Calculated properties

compound, case, method, remark, "log10 of the net rate per site in s⁻¹, ignoring competing reactions (150 °C)", "log10 of the net rate per site in s⁻¹, ignoring competing reactions (250 °C)", "log10 of the net rate per site in s⁻¹, ignoring competing reactions (350 °C)", "log10 of the net rate per site in s⁻¹, ignoring competing reactions (450 °C)"
amorphous Al2O3 with 7.2 OH per nm², "reaction tBuCOOH → O2CtBu* + H* (by O-H scission; tBuCOOH = pivalic acid), 1.11 nm² cell, gas at 10 Pa", transition-state theory on HSE06-D3(BJ)//r2SCAN+rVV10, "r2SCAN+rVV10 missed its lab check on sticking probabilities; includes a surface proton's move; one patch of a glass that a learned potential made; the product can fall back, so it assumes a further step that takes 1 s; the slab has a lower form; with estimated vibrations", 0.3, 0.1, -1.7, -3.4